Within DFT (r2SCAN), Al on Hf's site next to interstitial H in monoclinic HfO2 (space group P21/c) (net spin 1 μB at charge +1 and 0 μB at charge 0) (remark: the same atoms are lower as another defect; one charge would lose its carrier to a band; such energies were too low in their lab check) is found to have a classical (Franck-Condon) emission energy for radiative electron capture at charge +1 of 3.72 eV.